zinc-blende AsGa [F-43m, #216], As<sub>Ga</sub>–Ga<sub>As</sub> center, charge +1, spin 1/2, about Cs symmetry, nucleus: As with 3 As at 2.47 Å and 1 Ga at 2.52 Å, part of the defect, 2.52 Å from the atom with the most spin | HSE06 (remark: probably depends on the cell's size; sensitive to the k-mesh; the isotropic part lacks core polarization; in a test radical the isotropic part was over 25% off the all-electron value) | ⁷⁵As isotropic hfcc -39.1 MHz | ⁷⁵As dipolar hyperfine coupling A<sub>dip</sub> (A∥ = A<sub>iso</sub> + 2A_dip) 0.68 MHz